Q: What does r2SCAN meta-GGA give for V$_6$CrGa (space group Amm2)?
A: The states at the Fermi level per eV per atom of its element (V 3d) is 1.09, the states at the Fermi level per eV per atom of its element (Cr 3d) is 0.97, the states at the Fermi level per eV per atom of its element (Ga 4s) is 0.034 and the states at the Fermi level per eV per atom of its element (Ga 4p) is 0.27.

Q: What does r2SCAN meta-GGA give for Co5B2P (space group I4/mcm)?
A: The states at the Fermi level per eV per atom of its element (Co 3d) is 0.62, the states at the Fermi level per eV per atom of its element (B 2p) is 0.14 and the states at the Fermi level per eV per atom of its element (P 3p) is 0.17.

Task: estimate the r2SCAN meta-GGA result for MgHfRhIr (space group F$\bar{4}$3m).
Answer: states at the Fermi level per eV per atom of its element (Hf 5d) 0.16, states at the Fermi level per eV per atom of its element (Rh 4d) 0.16 and states at the Fermi level per eV per atom of its element (Ir 5d) 0.072

Task: estimate the r2SCAN meta-GGA result for Y$_3$Rh$_9$Ga$_3$Si$_2$ (space group P$\bar{6}$2m).
Answer: states at the Fermi level per eV per atom of its element (Y 4d) 0.29, states at the Fermi level per eV per atom of its element (Rh 4d) 0.40, states at the Fermi level per eV per atom of its element (Ga 4s) 0.021, states at the Fermi level per eV per atom of its element (Ga 4p) 0.31 and states at the Fermi level per eV per atom of its element (Si 3p) 0.14